Formula & Symmetry & Functional & Result & experiment \\
\hline
KPt & Cmcm & PBE & calculated bandgap 0.00 eV & - \\
MgO: MgO with 2 B and 1 N added, and 1 Mg and 1 O removed, in charge state +1, structure 0b3aa1 & - & PBEsol & energy difference ΔE with respect to the starting configuration -5.52 eV & - \\
hexagonal NdBeSi & P6$_{3}$/mmc, hexagonal & r2SCAN & calculated density 5.20 g/cc; formation energy with respect to competing phases -38 meV atom⁻¹; total DOS at the Fermi energy 0.51 per eV per atom & - \\
rhombohedral ZnSiAs$_{2}$ & R3m, rhombohedral & r2SCAN & calculated density 4.64 g/cc; cohesive energy of the solid 3.14 eV per atom; total DOS at the Fermi energy 0.094 per eV per atom & ZnSiAs2 (I-42d): density 4.69 g/cm³ (298 K, pycnometry) \\